Calculated properties

compound & system & theory & remark & energy to press the molecule through the layer, relative to the gas [eV] \\
\hline
MoO2Cl2* on Cl-precovered Mo(321), 7.2 Cl nm⁻² & supercell area of 1.11 nm² & RPBE//rev-vdW-DF2 & a rough estimate, and no saddle & 0.87 \\